Calculations on a neutral Al vacancy (V_Al) (site 3 of 6) in Al8As7Bi (space group Pmm2, orthorhombic) (32-site supercell) with PBE (remark: doubtful) yield a net spin moment of the cell of 0.187 μB and a largest spin moment on one atom of 0.024 μB.
With PBEsol, we obtain for VWN2 (space group P-6m2, hexagonal) an energy of formation of -0.87 eV per atom.
Calculations on alpha-copper metavanadate(100) (space group P-1, triclinic) (6.7 Å thick layer) with LDA yield a work function of 6.49 eV.
With LDA, we obtain for Mg at the Li position (Mg_Li) in Na2LiSbO4 (space group P-6m2, hexagonal) (biaxially strained by -1% in the ordered crystal's own (0001) plane, 1 out of 4) (remark: doubtful: it includes the strain energy of another functional's geometry) a substitution energy of -2.26 eV.
With PET-OMat-S (machine-learned potential), we obtain for HfZrN2 (space group C2/m, monoclinic) a bulk modulus of 245 GPa.
With PET-OMat-S (machine-learned potential), we obtain for the neutral Cr self-interstitial (Cr_i) in Rb3Cr2Cl9 (space group P6_3/mmc, hexagonal) (relative to the pure elements, supercell of 28 atoms) a defect formation energy of 0.82 eV.
With PET-OMat-S (machine-learned potential), we obtain for the (001) surface of Ti (space group Fm-3m) (12.3 Å film) a surface energy of 1.39 J/m². As measured, Ti (phase not stated) has a mean surface energy of 1.69 J/m² (at the melting point).
With PBEsol, we obtain for a neutral Ga-on-As antisite in GaAlPAs (space group Pmm2) (32-atom cell, from the pure elements) a defect formation energy of 2.63 eV.
Calculations on a two-dimensional crystal of NaAgBi2Cl8 with CHGNet 0.3.0+D3(BJ) (machine-learned potential) yield an energy of mixing from AgBiCl4 and NaBiCl4 as such sheets of -0.323 meV/atom.
With HSE06@PBE, we obtain for a two-dimensional crystal of skippenite (Bi2Se2Te) (1L) an ionization potential of 6.22 eV.
Calculations on the neutral Si self-interstitial (Si_i) in diamond cubic silicon (space group Fd-3m, cubic) (relative to the pure elements, supercell of 54 atoms) with PBEsol (remark: doubtful: it includes the strain energy of another functional's geometry) yield a defect formation energy of 3.03 eV.
Calculations on Ag3Pb3AuSb (space group Pmm2, orthorhombic) with PBEsol yield a lattice constant a of 4.492 Å, a lattice constant b of 9.209 Å and a lattice constant c of 4.566 Å.